Calculated properties

| compound | symmetry | functional | result |
|---|---|---|---|
| NaScCl4 | C2/c | HSE | calculated min. direct gap 5.12 eV; calculated band gap in the presence of spin-orbit coupling 5.04 eV |
| SrLaCoRuO6 | Pc | r²SCAN+U | V/N 12.3 Å^3/atom |
| Sn2ZnSe4 | C2 | r²SCAN+rVV10 | me* 0.26 mₑ |
| GaAu2Ag6 | C2/m | r²SCAN | V/N 17.3 Å^3/atom |